wurtzite InN (P63mc), Au on In's site, with the pure elements as reservoirs
functional: DFT-HSE06
remark: an unsure finite-size correction; not checked against measurements
defect formation energy at mid-gap: 4.28 eV
ground-state defect charge for E_F − E_V = E_g/2: 2 e
defect formation energy at the valence band maximum (q = +2): 3.60 eV

Nb-substituted tetragonal MoSi2(110) (one Mo site, 2.3 Å below the Mo/Si-terminated surface)
functional: BEEF-vdW on rescaled rev-vdW-DF2 geometries
remark: the same calculation in rev-vdW-DF2 missed its lab check on pure metals
energy to replace one molybdenum atom with niobium using the elemental solids as reservoirs: 0.21 eV
impurity segregation energy, E(this site) − E(same site type 4.6 Å deep): -0.01 eV

pristine Al(111), N atom (bonded to 2 C and Zr) of intact adsorbed ZrCp(NMe2)3, 0.91 nm⁻² coverage
functional: RPBE ΔSCF on r2SCAN+rVV10 geometries
remark: not checked against measurements; partly dissociated, with a bond stretched by over 18%; the hole is probably overscreened in this small cell; a charge-transfer final state, so the main line may lie higher
core-level N 1s binding-energy shift (relative to N bonded to 2 C and Zr in gaseous ZrCp(NMe2)3, a mean over 3 such atoms, after adding the adsorbate-free surface's work function): -0.48 eV

amorphous SiO2 surface model (OH coverage = 4.1 nm⁻²), band of the umbrella of CH3 bonded to N (2 modes per cell) at the reacting site before the step (O)2Hf(NEtMe)2* + H2O → (O)2Hf(NEtMe)(OH)* + HNEtMe (earlier: Hf(NEtMe)4 binds at O-H and loses NEtMe as HNEtMe, then the grafted group loses NEtMe as HNEtMe to another O-H), computational cell 1.5 nm² in area
functional: DFT-PBEsol
remark: not checked against measurements; one small patch, and a learned potential made the glass; rough, from few k-points
in-plane infrared intensity I_x + I_y per cell: 8.3 km/mol

amorphous InGaZn4O7 with an amorphous Al2O3 overlayer, O atom (bonded to 1 H at 0.97 Å, 2 Al at 1.90 to 1.92 Å and 1 Zn at 2.22 Å; bonded to the added H; 0.4 Å into the amorphous Al2O3 from the interface) at N on O's site with added H (charge +5; spin moment 1 μB; 1.1 Å into the amorphous InGaZn4O7 from the interface) in a stack
functional: PBEsol ΔSCF on HSE06 geometries
remark: atoms' shifts narrowly missed their lab check; one small model of the interface; the mean of any spin-split line; includes a wider rearrangement of the stack; atoms move off their sites
O 1s XPS peak shift toward higher binding energy from the average position inside the amorphous Al2O3 before the defect is introduced: 2.39 eV

the aqueous cleavage of the Si-H bond of Si(OH)-H on an edge of a ten-atom cage cut from silicon and capped with H, as on a (100) face (a cluster model of silicon) by water (helped by NH3), 3 further explicit waters, etchant at 1 mol/L, an alternative to the lowest path found, associative path
functional: ωB97M-V/C-PCM//B3LYP-D4
remark: this method missed its lab check
Gibbs energy of activation at 25 °C taken as the largest increase from the reactants or any preceding minimum: 80.4 kJ/mol

Al diffusion along the coincidence interface of Ru(0001) with Si-terminated 3C-SiC(111), matched at 4:3 surface cells, rotated by 30°, SiC strained by 1.4% and 1.4%
functional: RPBE
remark: the same calculation in r2SCAN missed its lab check; an idealized interface; metastable, as the host can rebuild around the defect
solute segregation energy from the preferred site in bulk ruthenium (negative for binding): -0.57 eV

wurtzite Al0.75Sc0.25N with hafnium substituted on 6.25% of cation sites and a compensating cation-vacancy concentration of 2.08% of cation sites, (0001)-oriented film at 0% epitaxial strain, biaxial, one Al32Sc12Hf3N48 special quasirandom structure, uniform switching through the hexagonal layered (h-BN-type) phase
functional: HSE06 on r2SCAN+rVV10 geometries
remark: not checked against measurements
switching barrier E_b: 198.4 meV per formula unit

Ru60Si15O25 (amorphous), liquid-quenched
functional: r2SCAN on PBEsol geometries
remark: its elements have begun to separate, so it may depend on the cell's size; not fully relaxed; a learned potential made the glass
approx. PDOS_Ru(E_F)/ΣPDOS(E_F): 97 %
approx. PDOS_Si(E_F)/ΣPDOS(E_F): 0.0 %
approx. PDOS_O(E_F)/ΣPDOS(E_F): 2 %

clean MgO(100), reaction Mg* + 2 HCl(g) + 2 NMe3(g) → Mg vacancy holding 2 H + MgCl2(NMe3)2(g) at a top Mg atom (originally bonded to 5 O), periodic surface cell, 1.41 nm² in area
functional: ωB97M-V//r2SCAN+rVV10
remark: not checked against measurements
overall reaction energy, normalized per atom removed: -1.59 eV

single Y atom adsorbed on clean TiN(111) with Ti as the outermost layer
functional: rev-vdW-DF2
remark: the same calculation in r2SCAN+rVV10 missed its lab check on barriers; the program warned about an electronic state
lowest-barrier direction's hop activation energy: 0.060 eV

P substituting for Hf at the 180° domain wall on (010) in ferroelectric orthorhombic (Pca2_1) Hf0.5Zr0.5O2, for a defect in the +1 charge state at (0, 0, 0) of the nonpolar parent cell, one per 53 Å² of wall, cation layers alternating along c, tetragonal distortion inverted, polar layers in registry, Pbca-like wall advancing as O moves through the cation plane
functional: r2SCAN+rVV10
remark: not checked against measurements; the defect partly reverses its neighbours; a lower path may be missing; uncorrected for its images' field, which can attract the wall
activation energy for the domain wall to step through the defect (easier direction): 1.132 eV
E_a for the wall step through the defect, harder direction: 1.386 eV
highest overall energy barrier for domain-wall motion past the defect in the easier direction: 1.796 eV
maximum cumulative energy rise as the domain wall passes the defect, harder direction: 1.797 eV

a single Fe adatom on Ta(100)
functional: RPBE
remark: the same calculation in r2SCAN+rVV10 missed its lab check on barriers; functionals disagree on its spin
lowest-barrier direction's hop activation energy: 1.229 eV

ferroelectric orthorhombic HfO2, H_i-N_O associate, charge +2, at a 3-fold site of O, C1 symmetry, local vibrational mode: the 4th highest of 4, mainly a stretch of O-N
functional: DFT-r2SCAN
remark: its lab check passed, but had no case like this; may lie within the host's longitudinal optical band
harmonic wavenumber: 820 cm^-1
ν̃_harm (¹⁴N → ¹⁵N at the defect's N): 808 cm^-1
ω_harm (¹⁶O→¹⁸O, one O at 1.50 Å from defect N): 803 cm^-1

amorphous In-Ga-Zn-O (In:Ga:Zn = 1:3:6), O atom (bonded to 1 Ga and 3 Zn; 3.06 Å from the defect) at interstitial H (charge -1; as a hydroxyl; nearest metals Zn at 2.3 Å, Zn at 2.3 Å, Zn at 2.6 Å, Zn at 2.7 Å and In at 2.8 Å)
functional: DFT-r2SCAN
remark: such values missed their lab check; a learned potential made the glass; metals trap two of the electrons, and in HSE06 such forms are almost never as stable as charge +1; the sign means little, as η is near 1
¹⁷O quadrupolar coupling constant C_Q: 3.01 MHz
quadrupolar asymmetry parameter η_Q: 0.96

zincblende GaAs, W_Ga defect, charge 0, spin 1/2, about D2d symmetry, nucleus: As with 1 W at 2.45 Å and 3 Ga at 2.47 Å, 2.45 Å from the atom with the most spin, mean of 4 alike
functional: PBEsol on HSE06 geometries
remark: the ground state is unsure; the isotropic part lacks core polarization; in a test radical the isotropic part was over 25% off the all-electron value
Fermi contact hyperfine constant of ⁷⁵As: -34.3 MHz
axial hyperfine interaction parameter b for ⁷⁵As (where A∥ = a + 2b): -3.24 MHz

amorphous In-Zn mixed oxide with a molar In-to-Zn ratio of 1:3, O atom (bonded to 1 In and 3 Zn; 3.81 Å from the defect) at an O vacancy holding two H (charge +2; as one H on metal and a hydroxyl; the missing O was bonded to 3 In and 1 Zn; nearest metals Zn at 1.7 Å, In at 2.0 Å, In at 2.6 Å, In at 3.0 Å and In at 3.6 Å)
functional: LAK on r2SCAN geometries
remark: such values missed their lab check; a learned potential made the glass; the sign means little, as η is near 1
¹⁷O quadrupolar coupling constant C_Q: -1.49 MHz

orthorhombic TiSi2 (Cmcm), Be_Si defect, lowest-energy inequivalent site
functional: DFT-r2SCAN
Bader charge on Be: 0.95 e
local magnetic moment on Be: 0 μB
relaxation volume ΔV_rel: -3.5 Å³
minimum Be-Si distance: 2.22 Å
minimum Be-Ti distance: 2.60 Å

amorphous In-Ga-Zn oxide (In:Ga:Zn = 2:3:1), O atom (bonded to 2 In and 1 Ga; 2.68 Å from the defect) at an O vacancy holding two H (charge 0; as two H on metals; the missing O was bonded to 2 In and 2 Ga; nearest metals Ga at 2.2 Å, In at 2.3 Å, In at 2.4 Å, Ga at 2.5 Å and In at 3.4 Å)
functional: DFT-r2SCAN
remark: not checked against measurements; a learned potential made the glass; with the core hole its sign may differ
initial-state O 1s core-level binding energy shift relative to the O average in the defect-free film: 0.04 eV
change in the atom's initial-state O 1s binding energy on introducing the defect: -0.04 eV

diamond cubic Si (Fd-3m), Cl_i-Bi_Si associate, spin magnetic moments of 0 and 1 μB in charge states +2 and +1, respectively
functional: DD-r2SCAN
remark: one charge is never the lowest (negative U); the pair isn't bound at some charges
(2+/+) double donor level above the valence band: 0.63 eV
(2+/+) double donor level below the conduction band: 0.51 eV

amorphous InGaZnO4 surface model (OH coverage = 6.9 nm⁻²), band of the Hf-O stretch of O bonded to Ga and Hf (mixed with the Ga-O stretch of O bonded to Ga and Hf; one mode per cell) at the reacting site after the step O-H* + HfCl4 → O-HfCl3* + HCl, computational cell 1.2 nm² in area
functional: r2SCAN+rVV10
remark: such values missed their lab check in r2SCAN+rVV10; one small patch, and a learned potential made the glass; the product may have lower forms
harmonic wavenumber: 832 cm^-1
ν̃_harm with H replaced by ²H: 837 cm^-1

LaF3 (bulk) (P-3c1), etch reaction LaF3(s) + 3 Hdmae(g) → La(dmae)3(g) + 3 HF(g) (dmae = 2-dimethylaminoethoxide)
functional: HSE06-D3(BJ)//r2SCAN+rVV10
remark: only r2SCAN+rVV10 has a lab check's verdict
overall reaction energy, normalized per atom removed: 4.91 eV

HCHO on F-precovered Mo(110) (10.7 F/nm²), slab area 1.12 × 10⁻¹⁴ cm² per cell
functional: r2SCAN+rVV10//rev-vdW-DF2
remark: the same calculation in rev-vdW-DF2 missed its lab check on clean surfaces; the layer rearranges into a higher form than its reference, and a lower one may exist; the layer has a lower arrangement that the search missed
adsorption energy, with more negative values meaning stronger binding: -2.30 eV
change in adsorption energy relative to the clean surface (positive = weaker binding): 0.38 eV

InAs (F-43m) with Sc on 3.12% of the In sites (5.6×10²⁰ cm⁻³), periodic array of neutral dopants, at the undoped r2SCAN+rVV10 lattice, no spin-orbit coupling
functional: HSE06 on r2SCAN geometries
remark: not checked against measurements
ΔE_VBM (doped minus undoped, host cores aligned): -0.074 eV
retained spectral weight at the valence band maximum (VBM): 95 %
percentage contribution of scandium to the valence band maximum (VBM): 2.7 %
ΔE_C on doping (host-core aligned): 0.094 eV
band-unfolding weight of the CBM state: 96 %
Sc contribution to the conduction band minimum: 0.5 %